First-principles data

Compound  Symmetry  Theory  Oxygen K-edge XANES linear dichroic signal [Mb]  BSE core-exciton binding energy of the first O K-edge peak [eV]
AlNOF4  No. 100  BSE on r²SCAN  15.33  6.2